formula, symmetry, case, method, dNN(Li–Te) at q = +1 [Å]
zinc-blende CdTe, F-43m, interstitial Li, DD-RSH-CAM, 2.78